InGaZnO₄ (amorphous, low density, 4.75 g/cm³), O atom (neighbours Ga at 1.85 Å (which has 4 O), Zn at 1.91 Å (3 O), Ga at 1.92 Å (3 O); 3.1 Å from the defect) at an O vacancy (charge +1; the missing O was bonded to 1 Ga and 2 Zn; nearest metals Ga at 1.8 Å, Zn at 2.6 Å, Zn at 2.8 Å, In at 3.0 Å and Ga at 3.7 Å) / r2SCAN meta-GGA (remark: not checked against measurements; a learned potential made the glass; this form is never the stable one in HSE06) / isotropic ¹⁷O hyperfine coupling: -101 MHz / principal ¹⁷O hyperfine value (smallest in size): -87.0 MHz / principal ¹⁷O hyperfine value (middle in size): -88.0 MHz / principal ¹⁷O hyperfine value (largest in size): -128 MHz